Simulation summary

r²SCAN gives an In atom (bonded to 6 O at 2.11 to 2.31 Å) in indium gallium oxide (amorphous, 2 In per 1 Ga) (defect-free, quenched sample 5) (remark: such values missed their lab check, which had only other elements; a learned potential made the glass) a quadrupole coupling C_Q of ¹¹⁵In of 168 MHz and a field-gradient asymmetry η of 0.24.
LAK on r²SCAN geometries gives an In atom (bonded to 5 O; 2.76 Å from the defect) at an O vacancy (charge 0; the missing O was bonded to 3 In and 1 Ga; nearest metals In at 1.5 Å, In at 2.4 Å, Ga at 2.5 Å, In at 2.6 Å and In at 2.8 Å) in amorphous In-Ga oxide (In:Ga = 3:1) (remark: such values missed their lab check, which had only other elements; a learned potential made the glass; it may ionize in a larger cell; includes a lasting rearrangement of the glass; the sign means little, as η is near 1) a quadrupole coupling C_Q of ¹¹⁵In of -137 MHz.
HSE06 on r²SCAN geometries gives an In atom (bonded to 5 O; 3.32 Å from the defect) at interstitial H (charge -1; as H on metal; nearest metals Ga at 1.6 Å, In at 2.9 Å, In at 3.1 Å, Zn at 3.2 Å and In at 3.3 Å) in amorphous In-Ga-Zn oxide (In:Ga:Zn = 10:1:1) (remark: such values missed their lab check, which had only other elements; a learned potential made the glass; the structure isn't a minimum in HSE06; usually not the lowest form at this charge) a quadrupole coupling C_Q of ¹¹⁵In of 321 MHz.
LAK on r²SCAN geometries gives an In atom (bonded to 5 O; 3.83 Å from the defect) at an O vacancy holding two H (charge 0; as two H on metals; the missing O was bonded to 3 In and 1 Ga; nearest metals In at 2.1 Å, Ga at 2.2 Å, In at 2.4 Å, In at 2.4 Å and Ga at 3.7 Å) in amorphous In-Ga-Zn oxide (In:Ga:Zn = 3:2:1) (remark: such values missed their lab check, which had only other elements; a learned potential made the glass) a quadrupole coupling C_Q of ¹¹⁵In of 81 MHz.
LAK on r²SCAN geometries gives an In atom (with a share of the trapped electrons; neighbours O at 2.20, 2.20, 2.25, 2.29 and 2.37 Å; nearest metal In at 2.78 Å; 3.38 Å from the defect) at interstitial H (charge -1; as a hydroxyl; nearest metals In at 2.4 Å, Ga at 2.5 Å, In at 2.8 Å, In at 2.8 Å and In at 3.2 Å) in amorphous In-Ga-Zn oxide (In:Ga:Zn = 2:1:1) (remark: such values missed their lab check, which had only other elements; a learned potential made the glass; it may ionize in a larger cell; metals trap two of the electrons, and in HSE06 such forms are almost never as stable as charge +1; includes a lasting rearrangement of the glass) a quadrupole coupling C_Q of ¹¹⁵In of -324 MHz and a field-gradient asymmetry η of 0.52.
LAK on r²SCAN geometries gives an In atom (bonded to 5 O; 3.04 Å from the defect) at interstitial H (charge -1; as a hydroxyl; nearest metals Ga at 2.4 Å, Ga at 2.6 Å, In at 2.6 Å, Ga at 2.7 Å and In at 3.0 Å) in indium gallium oxide (amorphous, 1 In per 2 Ga) (remark: such values missed their lab check, which had only other elements; a learned potential made the glass; metals trap two of the electrons, and in HSE06 such forms are almost never as stable as charge +1; the sign means little, as η is near 1) a quadrupole coupling C_Q of ¹¹⁵In of -331 MHz.
LAK on r²SCAN geometries predicts that an In atom (bonded to 6 O; 2.77 Å from the defect) at interstitial H (charge -1; as H on metal; nearest metals Ga at 1.5 Å, In at 2.0 Å, In at 2.8 Å, Ga at 3.1 Å and In at 3.5 Å) in indium gallium oxide (amorphous, 1 In per 1 Ga) (remark: such values missed their lab check, which had only other elements; a learned potential made the glass; usually not the lowest form at this charge) has a quadrupole coupling C_Q of ¹¹⁵In of -97 MHz.
HSE06 on r²SCAN geometries predicts that an In atom (bonded to 6 O at 2.12 to 2.52 Å) in indium zinc oxide (amorphous, 2 In per 1 Zn) (defect-free, quenched sample 8) (remark: such values missed their lab check, which had only other elements; a learned potential made the glass; the sign means little, as η is near 1) has a quadrupole coupling C_Q of ¹¹⁵In of 114 MHz.
r²SCAN predicts that an In atom (with a share of the trapped electrons; neighbours O at 2.17, 2.20 and 2.42 Å; nearest metal Ga at 3.08 Å; 2.93 Å from the defect) at interstitial H (charge -1; as a hydroxyl; nearest metals In at 2.6 Å, In at 2.6 Å, Zn at 2.8 Å, In at 2.9 Å and Zn at 3.1 Å) in a-In–Ga–Zn–O with cation ratio In:Ga:Zn = 2:1:2 (remark: such values missed their lab check, which had only other elements; a learned potential made the glass; it may ionize in a larger cell; metals trap two of the electrons, and in HSE06 such forms are almost never as stable as charge +1) has a quadrupole coupling C_Q of ¹¹⁵In of -297 MHz and a field-gradient asymmetry η of 0.70.
LAK on r²SCAN geometries gives an In atom (with a share of the trapped electrons; neighbours O at 2.03, 2.26, 2.27 and 2.37 Å; nearest metal Zn at 2.72 Å; 5.41 Å from the defect) at interstitial H (charge -1; as a hydroxyl; nearest metals Zn at 2.4 Å, Zn at 2.4 Å, Zn at 2.6 Å, Zn at 2.8 Å and In at 2.9 Å) in indium zinc oxide (amorphous, 1 In per 5 Zn) (remark: such values missed their lab check, which had only other elements; a learned potential made the glass; it may ionize in a larger cell; metals trap two of the electrons, and in HSE06 such forms are almost never as stable as charge +1) a quadrupole coupling C_Q of ¹¹⁵In of -359 MHz and a field-gradient asymmetry η of 0.33.
HSE06 on r²SCAN geometries gives an In atom (with a share of the trapped electrons; neighbours O at 2.20, 2.23, 2.25 and 2.27 Å; nearest metal Ga at 2.69 Å; 4.38 Å from the defect) at interstitial H (charge -1; as a hydroxyl; nearest metals Ga at 2.4 Å, Ga at 2.7 Å, Ga at 2.7 Å, Zn at 2.7 Å and Zn at 2.7 Å) in a-In–Ga–Zn–O with cation ratio In:Ga:Zn = 1:3:2 (remark: such values missed their lab check, which had only other elements; a learned potential made the glass; metals trap two of the electrons, and in HSE06 such forms are almost never as stable as charge +1; includes a lasting rearrangement of the glass) a quadrupole coupling C_Q of ¹¹⁵In of -225 MHz and a field-gradient asymmetry η of 0.74.
r²SCAN gives an In atom (neighbours O at 2.10, 2.11 and 2.19 Å; H at 1.87 and 1.91 Å; nearest metal In at 3.16 Å; 1.87 Å from the defect) at an O vacancy holding two H (charge 0; as two H on metals; the missing O was bonded to 4 In; nearest metals In at 2.1 Å, In at 2.2 Å, In at 2.4 Å, In at 2.9 Å and In at 3.9 Å) in amorphous In2O3 (remark: such values missed their lab check, which had only other elements; a learned potential made the glass) a quadrupole coupling C_Q of ¹¹⁵In of 210 MHz and a field-gradient asymmetry η of 0.22.